SrSbF5 (P21/c) was studied in r2SCAN meta-GGA, where its vibrational Helmholtz free energy at 50 K equals 42 meV per atom, its vibrational Helmholtz free energy at 100 K equals 38 meV per atom, its vibrational Helmholtz free energy at 200 K equals 20 meV per atom, its vibrational Helmholtz free energy at 298 K equals -7 meV per atom, its vibrational Helmholtz free energy at 600 K equals -131 meV per atom and its vibrational Helmholtz free energy at 1000 K equals -353 meV per atom.